Simulation summary

hexagonal Ta4TiSe2S6 (space group P6_3/mmc) | r2SCAN+rVV10 | net magnetization 0.0 Bohr magnetons per atom
monoclinic ordered In0.5Ga2.5N2 (space group Cm) | r²SCAN | net magnetization 0.0 Bohr magnetons per atom
orthorhombic ordered In0.5Ga1.5Se3 (space group Cmc2_1) | r2SCAN+rVV10 | net magnetization 0.0 Bohr magnetons per atom
MnCuZnP2 (space group P3m1) | r2SCAN+rVV10 | net magnetization 0.8 Bohr magnetons per atom
MnN (space group F-43m) | r²SCAN | net magnetization 0.0 Bohr magnetons per atom
triclinic ordered Sn0.7Ge0.3 (space group P-1) | r²SCAN | net magnetization 0.0 Bohr magnetons per atom
orthorhombic HfLaO (space group Pmma) | r²SCAN | net magnetization 0.0 Bohr magnetons per atom
hexagonal CrInBr7 (space group P6_3/mmc) | r2SCAN+U+rVV10 | net magnetization 0.0 Bohr magnetons per atom
monoclinic Al2FeZnTe6 (space group P2) | r2SCAN+rVV10 | net magnetization 0.0 Bohr magnetons per atom
orthorhombic CuSm2O4 (space group Cmce) | r2SCAN+U (remark: 4f moments left out) | net magnetization 0.0 Bohr magnetons per atom
NbCrCo2 (space group P4/mmm) | r²SCAN | net magnetization 0.0 Bohr magnetons per atom
Y2CoSe4 (space group Fd-3m) | r2SCAN+rVV10 | net magnetization 0.0 Bohr magnetons per atom